formula & space group & system & functional & V/N [A^3/atom] \\
\hline
monoclinic ZrNi2Te3 & No. 11 & - & r²SCAN+rVV10 & 23.9 \\
RbK2CrO4 & Fmm2 & - & r²SCAN+U & 18.3 \\
rhombohedral Ca7Zr8GeB16O48 & No. 146 & - & r2SCAN meta-GGA & 11.4 \\
CuAlTeS & I212121 & - & HSE06 hybrid DFT & 22.9 \\
YV3O9 & C2/c & - & r2SCAN meta-GGA & 18.3 \\
trigonal AlRhNi & No. 164 & - & r2SCAN meta-GGA & 12.5 \\
monoclinic MoSc2 & No. 11 & spin polarisation off & r2SCAN meta-GGA & 20.7 \\
tetragonal Bi4ZnPr2 & No. 115 & - & r2SCAN meta-GGA & 30.2 \\
orthorhombic CuLaBaS3 & No. 62 & - & r²SCAN+rVV10 & 23.4 \\
orthorhombic InMg2AgS4 & No. 31 & - & r2SCAN meta-GGA & 23.6 \\
monoclinic In3Ba2Li & No. 8 & - & r²SCAN+rVV10 & 32.1 \\
cubic Cr4InSe8 & No. 216 & - & r2SCAN meta-GGA & 22.9 \\